First-principles data

Within HSE06, an O vacancy near the interface in HfO2/SiO2/Si(110) (2.2 Å into the amorphous SiO2 from interface 2, the first interface of SiO2 with HfO2, at a site bonded to 1 Hf + 1 Si) (remark: one site in one model; one charge is only metastable; this method missed its lab check) is found to have a (+2/+1) charge transition level above the Si VBM of -0.96 eV, an EC − Et (+2/+1, Si) of 2.09 eV, an ε(+2/+1) − E_VBM, a-SiO2 of 2.68 eV, a (+2/+1) charge transition level below the CBM of amorphous SiO2 of 4.79 eV, an ε(+2/+1) − E_VBM, a-HfO2 of 1.89 eV and a (+2/+1) charge transition level below the CBM of amorphous HfO2 of 3.66 eV.
Within HISS, H interstitial near the SiO2–Si(110) interface (bonded to 1 O (charge +1) or 1 Si (charge -1), 0.0 Å into Si from interface 2) (remark: one site in one model; its depth differs with its charge; the same calculation in HSE06 missed its lab check) is found to have a (+1/-1) charge transition level above the Si VBM of 1.14 eV.
Within TASK, near-interfacial V_O (H added) in Al2O3/Si(001) (0.2 Å into the amorphous Al2O3 from interface 1, the upper (001) face of Si against Al2O3) (remark: one site in one model; its depth differs with its charge; the same calculation in HSE06 missed its lab check) is found to have a (+1/-1) charge transition level above the Si VBM of 0.66 eV.
Within TASK, H interstitial near the Si4O5N2–Si(001) interface (interface 2, 8.2 Å deep in Si, 2 bonded Si neighbours when charged +1, 1 when charged -1) (remark: one site in one model; a metastable level in HSE06; the same calculation in HSE06 missed its lab check) is found to have a (+1/0) charge transition level above the Si VBM of 0.66 eV and a (0/-1) charge transition level above the Si VBM of 0.65 eV.
Within HSE06, near-interface O vacancy in Si2N2O/Si(001) (at a depth of 2.8 Å in amorphous Si2N2O from interface 2, 2-fold coordinated by Si) (remark: one site in one model; one charge is only metastable; this method missed its lab check) is found to have a (+1/0) charge transition level above the Si VBM of -0.06 eV, an EC − Et (+1/0, Si) of 1.19 eV, an ε(+1/0) − E_VBM, a-Si2N2O of 1.62 eV and a (+1/0) charge transition level below the CBM of amorphous Si2N2O of 3.39 eV.
Within HSE06, near-interface O vacancy in HfO2/Si(001) (HfO2 on the top face of Si(001), site bonded to 3 Hf in the amorphous HfO2, 5.3 Å from interface 1) (remark: one site in one model; one charge is only metastable; the defect moves or rebonds away from this site; not converged with the cell's size; a lower structure may be missing; this method missed its lab check) is found to have a (+2/+1) charge transition level above the Si VBM of 2.45 eV, an EC − Et (+2/+1, Si) of -1.32 eV, an ε(+2/+1) − E_VBM, a-HfO2 of 4.80 eV and a (+2/+1) charge transition level below the CBM of amorphous HfO2 of 0.75 eV.
interstitial H near the interfaces of the Hf0.5Zr0.5O2/SiO2 stack on Si(001) (2.8 Å into the amorphous SiO2 from interface 3, the second interface of SiO2 with Hf0.5Zr0.5O2, bonded to 1 O at charge +1, bonded to 1 Hf at charge -1) was studied in HISS (remark: one site in one model; the same calculation in HSE06 missed its lab check), where its (+1/-1) charge transition level above the Si VBM equals 0.89 eV.
Within TASK, near-interface N vacancy in Si3N4/Si(001) (at a depth of 3.2 Å in amorphous Si3N4 from interface 1, 3-fold coordinated by Si) (remark: one site in one model; the defect moves or rebonds away from this site; the same calculation in HSE06 missed its lab check) is found to have a (+1/-1) charge transition level above the Si VBM of 0.29 eV.